DFT results

DFT-r2SCAN run on Ta₇Ca₆N₁₄ in No. 148, anion: N finished: energy change on hydrolysis to give NH₃ = -1.92 eV per H₂O